Calculated properties

At the r²SCAN+rVV10 level, Ba5Al2Se8 (space group Cmce) shows an E_above_hull of 0.0 meV atom⁻¹, a cohesive energy per atom of 4.69 eV atom⁻¹ and a D_calc of 5.09 g cm⁻³. At the r²SCAN+rVV10 shifted to the HSE06 gap level, monoclinic BiSbBr₆ (space group C2, no. 5) shows a photon energy hν at the 1 per micron onset of direct absorption of 3.05 eV, a calculated onset–gap separation (E_onset − E_gap) of 0.08 eV, a photon energy hν at the 10 per micron onset of direct absorption of 3.49 eV, an absorption coefficient at 589 nm from direct transitions of 0.00 per μm and an ideal solar cell efficiency for a 0.5 μm thick absorber with direct absorption only of 4.0 %. At the DFT (r2SCAN) level, monoclinic Cu₂Au₈Al (space group C2/m, no. 12) shows a principal EFG component V_zz at the Cu site of -0.55 ×10²¹ V/m², an asymmetry parameter of the electric field gradient at Cu of 0.16, an abs(C_Q) for Cu of 2.91 MHz, a frequency of the uppermost Cu NQR line of 1.46 MHz, a principal EFG component V_zz at the Al site of -1.30 ×10²¹ V/m² and an asymmetry parameter of the electric field gradient at Al of 0.82. At the r²SCAN+U level, tetragonal Ni₂O(SO₄) (space group I4₁/amd, no. 141) shows an E_form of -1.38 eV atom⁻¹. At the r²SCAN+U level, triclinic Mn₃Cr₃Nb₂O₁₆ (space group P1, no. 1) shows a mean Mn Bader volume of 6.8 Å³, a mean Cr Bader volume of 7.5 Å³, a mean Nb Bader volume of 9.2 Å³ and a mean O Bader volume of 12.9 Å³. According to DFT (r2SCAN), tetragonal YbOSe (space group P4/nmm, no. 129) has a m(Yb) of 0.66 Bohr magnetons. According to DFT (r2SCAN), KIn(SeO3)2 (space group Pnma) has an abs(C_Q) for In of 29.6 MHz and a frequency of the uppermost In NQR line of 4.89 MHz. According to DFT (r2SCAN), Np2AsON (space group P3m1) has an E_form of -2.13 eV atom⁻¹. According to DFT (r2SCAN), L21 PrAu₂In has an unscreened Drude plasma energy of 5.68 eV, a lowest plasmon frequency of 11.98 eV, a −Re(ε)/Im(ε) at a wavelength of 633 nm of 1.4, a fraction of incident sunlight absorbed by an opaque specimen of 31 %, a daylight transmission at 10 nm thickness of 41 % and a ⟨ε_2^inter⟩ (800–2500 nm) of 48. According to DFT (r2SCAN), monoclinic Ba₃PtAg₂ (space group P2/m, no. 10) has an interband part of Im ε(ω) at a photon energy of 3 eV of 6.7 and an interband part of Im ε(ω) at a photon energy of 5 eV of 3.5. According to r²SCAN + spin-orbit coupling, MgZnGeO4 (space group P4122) has a r2SCAN band gap with spin-orbit coupling of 2.92 eV. According to DFT (r2SCAN), monoclinic BaMg₃Ge₂ (space group C2/m, no. 12) (remark: metallic, and in good metals electrons carry most of the heat) has a bulk modulus divided by modulus of rigidity of 1.38, a longitudinal wave speed c_L of 4.70 km s⁻¹, a transverse sound velocity of 2.85 km s⁻¹, a v_m of 3.15 km s⁻¹, a Debye temperature of 323 K and a minimum lattice thermal conductivity of 0.69 W/(m·K). According to r²SCAN+U+rVV10, Ga2VCl8 (space group C2/c) has an average electron effective mass of 0.66 m_0. At the DFT (r2SCAN) level, monoclinic Lu₂Mo₄O₁₅ (space group P2₁/c, no. 14) shows an electron density-of-states effective mass of 3.4 m_0, a CB effective density of states at 300 K of 1.6e+20 per cm³, an energy difference between the first and second conduction bands of 0.03 eV, an effective mass of a hole (m*_h) of 15 m_0, a density-of-states mass m_d* for holes of 16 m_0 and a hole effective density of states (Nv) at 300 K of 1.7e+21 per cm³. At the r²SCAN+rVV10 level, triclinic C₁₂H₈Br₂CoN₄ (space group P1̄, no. 2) shows an average net Bader charge per Co atom of 1.18 e, an average net Bader charge per C atom of 0.36 e, an average net Bader charge per N atom of -1.30 e, an average net Bader charge per H atom of 0.12 e and an average net Bader charge per Br atom of -0.61 e. According to DFT (r2SCAN), TiMoGaC (space group P63mc) has a N(E_F) of 0.41 per eV per atom.